| Compound | Space group | Functional | Computed E<sub>g</sub> (direct) [eV] | experiment |
|---|---|---|---|---|
| ZnIn<sub>2</sub>Se<sub>4</sub> | P3m1 | r²SCAN+D3(BJ) | 0.321 | ZnIn2Se4 (phase not stated): smallest direct gap = 2.0 eV |